Within r²SCAN, the (S_{O} + H_{i}) complex in m-hafnium dioxide (remark: S_O–H_i(+5) may not be converged; a level of S_O–H_i may be missing) is found to have a metastable transition level above valence band (+6/+5) of -0.39 eV and a metastable transition level above valence band (+5/+4) of 0.98 eV.
N on O's site next to Y on Zr's site in monoclinic ZrO2 (space group P21/c) was studied in HSE06, where its metastable transition level above valence band (+3/+2) equals 1.91 eV, its metastable transition level below conduction band (+3/+2) equals 3.30 eV, its metastable transition level above valence band (+2/+1) equals 1.48 eV, its metastable transition level below conduction band (+2/+1) equals 3.73 eV, its metastable transition level above valence band (+1/0) equals 2.25 eV and its metastable transition level below conduction band (+1/0) equals 2.96 eV.